{"compound": "ZnV2O6", "space_group": "C2", "method": "GGA-PBEsol", "cell parameter a [Å]": 9.819, "lattice parameter b [Å]": 3.603, "c-axis lattice parameter [Å]": 6.737}
{"compound": "Sc3In3AlGaN8", "space_group": "Cm", "method": "DFT-LDA", "directionally averaged hole effective mass (harmonic mean) [m_e]": 0.599}
{"compound": "(110) LiPdGa2 surface", "space_group": "Fm-3m", "system": "t_film = 8.8 Å", "method": "rev-vdW-DF2", "DOS near EF (about ±0.2 eV) [states/eV per atom]": 0.358}
{"compound": "MgBC", "space_group": "P-6m2", "system": "(11-20) surface, 8.5 Å film", "method": "PW91", "remark": "doubtful: it includes the strain energy of another functional's geometry", "surface energy per unit area [J/m²]": 1.5}
{"compound": "HfPdSi", "space_group": "Pnma", "method": "RPBE", "calculated occupied-unoccupied gap [eV]": 0.000}
{"compound": "Be2SiGeAs4", "space_group": "I-4", "method": "GGA-PBE", "atomic volume [Å³/atom]": 20}
{"compound": "Hf2ZrTiO8", "space_group": "C222", "system": "nitrogen-on-oxygen substitution (next to 1 Hf, 1 Ti and 1 Zr), site fraction 1/32", "method": "GGA-PBEsol", "M_tot per cell [Bohr magnetons]": 1, "highest spin magnetic moment among all atomic sites [Bohr magnetons]": 0.532}
{"compound": "InGaS2", "space_group": "R3m", "method": "revPBE+D3(BJ)", "directionally averaged hole effective mass (harmonic mean) [m_e]": 0.318}